Computed values

Compound & Symmetry & System & Method & Result & experiment \\
\hline
Cd3PCl3 & No. 164 & - & DD-RSH-CAM with spin-orbit coupling & calculated energy band gap 3.66 eV & Cd3PCl3 (phase not stated): optical gap = 2.7 eV (UV-visible absorption) \\
calcium zinc silicide (CaZn2Si2) & No. 139 & (102) face & r2SCAN+rVV10 & electron work function 3.65 eV & - \\